Calculated properties

At the r2SCAN level, Sc5Te2 (Cmcm) shows a states at the Fermi level of 0.77 per eV per atom.
According to r2SCAN, LaRh6Si3Sb (P-6m2) has a states at the Fermi level of 0.43 per eV per atom.
At the r2SCAN level, Ba4Au3Ge (Pmm2) shows a states at the Fermi level of 0.60 per eV per atom.
At the r2SCAN level, Ta3VSe6 (P6322) shows a states at the Fermi level of 0.14 per eV per atom.
At the r²SCAN+rVV10 level, RhTiTe4 (C2/m) shows a states at the Fermi level of 0.38 per eV per atom.
According to r2SCAN, Sr2Au4GaSn3 (P-4m2) has a states at the Fermi level of 0.39 per eV per atom.
At the r²SCAN+U level, BiCoSbO6 (P42nm) shows a states at the Fermi level of 0.025 per eV per atom.
According to r2SCAN, Ti3TlC (Pm-3m) has a states at the Fermi level of 0.58 per eV per atom.
According to r2SCAN, NbCoIrZn (F-43m) has a states at the Fermi level of 0.33 per eV per atom.
According to r²SCAN+rVV10, CoNb2S6 (P-1) has a states at the Fermi level of 0.13 per eV per atom.
According to r2SCAN, Pd4Sb (P-1) has a states at the Fermi level of 0.46 per eV per atom.
According to r2SCAN, Nb6CrRu5 (Cmmm) has a states at the Fermi level of 1.02 per eV per atom.
According to r2SCAN, LaNiSn3 (I4mm) has a states at the Fermi level of 0.26 per eV per atom.
At the r2SCAN level, IrPtGe2 (P21/m) shows a states at the Fermi level of 0.14 per eV per atom.
At the r2SCAN level, ScZrCo2Al (Imm2) shows a states at the Fermi level of 0.53 per eV per atom.
According to r²SCAN+rVV10, SrNiSb (C2/m) has a states at the Fermi level of 0.66 per eV per atom.
According to r2SCAN, ScMn6Sn6 (P6/mmm) has a states at the Fermi level of 0.54 per eV per atom.
At the r2SCAN level, PdPt3B2 (Pm) shows a states at the Fermi level of 0.21 per eV per atom.
According to r2SCAN, Fe2PS3 (Pm) has a states at the Fermi level of 0.097 per eV per atom.
According to r2SCAN, NaCl-type ErP has a states at the Fermi level of 0.079 per eV per atom.
According to r2SCAN, Pr3Co3Ga (Cmcm) has a states at the Fermi level of 0.66 per eV per atom.
At the r2SCAN level, Ag5Au4Al2 (P2/m) shows a states at the Fermi level of 0.25 per eV per atom.
According to r2SCAN, NaPd5As2 (Immm) has a states at the Fermi level of 0.43 per eV per atom.
According to r2SCAN, La2RhIn6Sn2 (P4/mmm) has a states at the Fermi level of 0.38 per eV per atom.
At the r2SCAN level, TaNi2P (Pnma) shows a states at the Fermi level of 0.19 per eV per atom.
At the r2SCAN level, Zr6Sn2Si (P-62m) shows a states at the Fermi level of 0.37 per eV per atom.
According to r²SCAN+rVV10, Nd7AsBr12 (R-3) has a states at the Fermi level of 0.17 per eV per atom.
At the r2SCAN level, Ba5Rh2Au (I4/mcm) shows a states at the Fermi level of 0.81 per eV per atom.
According to r²SCAN+U, Na5V3F12 (P-62m) has a states at the Fermi level of 0.29 per eV per atom.
According to r2SCAN, ScHfZn2 (P4/mmm) has a states at the Fermi level of 0.69 per eV per atom.
According to r2SCAN, Y3Ag2Ga (P4/mmm) has a states at the Fermi level of 0.55 per eV per atom.
At the r2SCAN level, BaRhPt2Ga4 (R-3m) shows a states at the Fermi level of 0.55 per eV per atom.